Calculated properties

We ran HSE06 on r²SCAN geometries on an In atom (bonded to 4 O at 2.07 to 2.14 Å) in amorphous indium-zinc oxide (2:1 In:Zn) (defect-free, quenched sample 6) (remark: such values missed their lab check, which had only other elements; a learned potential made the glass) and found that its C_Q(¹¹⁵In) is 181 MHz. When the O_N–Zr_Al complex in w-aluminum nitride (charge -1, spin 1/2, about Cs symmetry, nucleus: O with 3 Al at 1.78 to 1.96 Å and 1 Zr at 2.11 Å, part of the defect, 2.11 Å from the atom with the most spin) is calculated with r²SCAN on HSE06 geometries, the local spin population from Voronoi analysis is 0.006 electrons. We ran vdW-DF2 on the bare Nb(110) surface with adsorbed ethanethiol (coverage 0.81 per nm², reacted: split into C2H5S (on Nb) and H (on Nb), 1 S-H bond opened) (remark: the same calculation in r2SCAN+rVV10 missed its lab check; other products may be lower) and found that its reactive chemisorption energy, gas-phase reference (negative = exothermic) is -3.16 eV. When gaseous Ni(dmamp)2 (name: bis(1-dimethylamino-2-methyl-2-propoxo)nickel) is calculated with G0W0@ωB97X-D3(BJ)//ωB97X-D3(BJ) (remark: not checked against measurements), the BE of occupied level 19 (levels counted from the highest, degeneracies grouped) is 14.8 eV, the BE of occupied level 20 (levels counted from the highest, degeneracies grouped) is 15.6 eV, the BE of occupied level 21 (levels counted from the highest, degeneracies grouped) is 16.2 eV, the BE of occupied level 22 (levels counted from the highest, degeneracies grouped) is 16.3 eV, the BE of occupied level 23 (levels counted from the highest, degeneracies grouped) is 16.5 eV and the BE of occupied level 24 (levels counted from the highest, degeneracies grouped) is 17.5 eV. We ran ωB97M-V//r²SCAN+rVV10 on the etch reaction ZnCl2(s) + 2 H2O(g) → Zn(OH)2(g) + 2 HCl(g) of solid ZnCl2 (space group Pna21) (remark: only r2SCAN+rVV10 has a lab check's verdict) and found that its overall reaction energy per removed atom is 3.55 eV. We ran harmonic transition-state theory on rev-vdW-DF2 on OH* → H* + O* on the Si-terminated HfSi(210) surface (b < c < a setting) (remark: this method missed its lab check on barriers) and found that its log10 kf(200 °C) in s⁻¹ is 1.5, its log10 kf(300 °C) in s⁻¹ is 3.3, its log10 kf(400 °C) in s⁻¹ is 4.6 and its log10(k_rev/s⁻¹) at 300 °C, per site at unit coverages is -2.6. When the Li_Ga–Sc_Ga complex in wurtzite gallium nitride (net spin 1 μB at charge -1 and 0 μB at charge -2) is calculated with HISS (remark: this method missed its lab check), the charge-state transition level (-1/-2) referenced to the VBM is 1.55 eV and the charge-state transition level (-1/-2) under the CBM is 2.51 eV. We ran optB88-vdW//rev-vdW-DF2 on the reaction SiH3N(CH3)2* → SiH2N(CH3)2* + H* on Si-terminated Mo3Si(110) precovered with 8.9 Cl per nm² (1.35 nm² cell) (remark: the same calculation in rev-vdW-DF2 missed its lab check on clean surfaces' barriers; the layer rearranges into a higher form than its reference, and a lower one may exist; it binds differently on the clean surface) and found that its ETS(covered) − ETS(clean), both relative to the gas phase is 3.27 eV.